DFT (r2SCAN) run on CsCaBi (space group P4/nmm, No. 129) finished: net magnetic moment = 0.00 μB/atom